Computed values

## monoclinic intermetallic Co2AuAgSn4 in C2/m
r²SCAN results
average distance between Co and its 8 nearest neighbours: 2.615 angstrom

## Mn2FeCo7 in P1
PBEsol results
average distance between Co and its 8 nearest neighbours: 2.418 angstrom

## Mo2Co2IrSi4 in Cm
r²SCAN results
average distance between Co and its 8 nearest neighbours: 2.380 angstrom
average distance between Ir and its 8 nearest neighbours: 2.487 angstrom